First-principles data

According to PBE, CdPbSSe (R3m, #160) (+1% uniaxial strain parallel to [0001]) has a ΔE vs. the undeformed cell of 0.400 meV per atom and a uniaxial stress σ (positive in tension) of 0.546 GPa.
At the GFN1-xTB (tight binding) level, WZ AsIn shows a C44 of 11.32 GPa, a Poisson's ratio (Voigt–Reuss–Hill average) of 0.373, an empirically predicted hardness HV of 2.218 GPa, a longitudinal wave velocity of the polycrystalline aggregate of 3.601 km/s, a transverse elastic wave velocity in the polycrystal of 1.619 km/s and an elastic-constant Debye temperature TD of 178.8 K. Measurements on AsIn (F-43m) find a Poisson's ratio of 0.28 (polycrystal), a longitudinal speed of sound of 4.28 km/s and a transverse speed of sound of 2.35 km/s. Measurements on AsIn (sphalerite, F-43m) find a Debye temperature of 249 K. Measurements on AsIn (zincblende, F-43m) find a Knoop hardness of 374 kgf/mm² (300 K).
At the PBEsol level, AgF₄NiTl (I4mm, #107) shows a hole effective mass (harmonic mean over directions) of 1.343 m_e and a highest spin moment of any atom of 1.680 Bohr magnetons.
At the PBEsol level, MgMnTe₂ (P4̄m2, #115) (remark: not the ground state) shows a magnetic moment per atom of 1.25 μ_B/atom.
According to HSEsol, N₃Sc₂Y (I4/mmm, #139) (under biaxial strain of +1.6% in the (001) plane) has a theoretical lowest direct band-gap energy E_dir of 1.313 eV.
At the r2SCAN level, CHf₃N₃Ti (P4mm, #99) (under biaxial strain of +2% in the (110) plane) shows a mean atomic volume of 11.7 Å³ per atom.
At the r2SCAN+D3(BJ) level, Hf2TiS6 (C2/m) (-2% biaxial strain in the (001) plane) shows a hole effective mass (harmonic mean over directions) of 0.314 m_e, a ΔE vs. the undeformed cell of 10.55 meV per atom and a mean in-plane stress (negative in compression) of -3.943 GPa.
At the LDA level, Mg₂O₅Zn₃ (I4̄m2, #119) (+0.75% uniaxial strain parallel to [001]) shows a hole effective mass (harmonic mean over directions) of 0.818 m_e.
At the PBEsol level, GeO₂Pd (P4/mmm, #123) shows a C13 of 75.55 GPa, a C33 of 137.9 GPa, a C44 of 3.43 GPa and a Poisson's ratio (Voigt–Reuss–Hill average) of 0.405.
At the PBE level, GaInN₂ (Pmn2₁, #31) shows a hole effective mass (harmonic mean over directions) of 0.136 m_e.
At the PET-MAD-S 1.6 (machine-learned potential) level, Cr₂Tl (I4/mmm, #139) shows a mean atomic volume of 15.4 Å³ per atom.
At the LDA level, Fe₃Li₄MoP₄ (Amm2, #38) (under biaxial strain of -2% in the (100) plane) shows a theoretical bandgap energy of 0.00 eV.
According to PBEsol, WMoO6 (Cmm2) (-3% uniaxial strain along [001]) has a hole effective mass (harmonic mean over directions) of 1.643 m_e, a ΔE vs. the undeformed cell of 3.410 meV per atom and a uniaxial stress σ (positive in tension) of -2.264 GPa.
At the PW91 level, La₃N₃O₄Ta₂ (I4̄m2, #119) (-1.5% uniaxial strain parallel to [110]) shows an electronic DOS in a window of about ±0.4 eV centered on the Fermi energy of 0.261 states/eV per atom.
At the MACE-MPA-0 (machine-learned potential) level, EuRu2GaAs (I4mm) (+0.75% biaxial strain in the (001) plane) shows a ΔE vs. the undeformed cell of 1.017 meV per atom and a mean in-plane stress (negative in compression) of 1.143 GPa.
According to WC, Mo₆W (Fmmm, #69) has an electronic DOS in a window of about ±0.2 eV centered on the Fermi energy of 0.567 states/eV per atom.
At the PBEsol level, AsF₅Mg₄ (P31m, #157) (remark: doubtful: the cell's symmetry or starting geometry may have kept it from a lower structure) shows a theoretical density of 2.772 g/cm^3, a ⟨dNN⟩ of 2.102 Å, a lattice constant a of 6.376 Å, a c-axis length of 4.545 Å and an average of the 3 shortest interatomic distances from the F site of 2.148 Å.
According to revPBE, MgO₂Zn (R3̄m, #166) (remark: doubtful: it includes the strain energy of another functional's geometry) has an enthalpy of formation of -1.85 eV atom⁻¹.
At the LDA level, Hf2TiSiO8 (I-4m2) (-1% biaxial strain in the (001) plane) shows a lattice constant a of 6.551 Å, a c-axis length of 6.152 Å, a theoretical density of 7.055 g/cm^3, a ⟨dNN⟩ of 1.765 Å, a shortest center-to-vertex distance in the Ti coordination polyhedron of 1.771 Å and a maximum first-shell bond length around titanium of 1.771 Å.
At the r2SCAN level, BiNbO₆Rb₂ (Fm3̄m, #225) shows a mean atomic volume of 14.0 Å³ per atom.
According to PBE+D3(BJ), MoNbSe₄ (P6̄m2, #187) (at a pressure of 6 GPa) has a theoretical bandgap energy of 0.00 eV.
At the HSE06@PBE level, Al₂MgO₄ spinel shows a theoretical bandgap energy of 7.06 eV.
At the r2SCAN+D3(BJ) level, Ga₃InS₄ (P3m1, #156) shows a hole effective mass (harmonic mean over directions) of 0.462 m_e.
At the r2SCAN level, PbFCl-type BaClF (-0.5% uniaxial strain parallel to [110]) shows a theoretical lowest direct band-gap energy E_dir of 5.981 eV.